Calculated properties

Q: What does r²SCAN+SOC give for Ag₂PbTe₃ (space group No. 44)?
A: The formation energy from the elements is -0.10 eV/atom.

Q: What does DFT (PBEsol) give for SrCu₂Te₂ (space group No. 139)?
A: The formation energy from the elements is -0.62 eV/atom.

Q: What does r²SCAN+D3(BJ) give for VCdBr₄ (space group No. 12)?
A: The formation energy from the elements is -1.34 eV/atom.

Task: estimate the MS0 result for WMoCSi (space group No. 25).
Answer: formation energy from the elements 0.23 eV/atom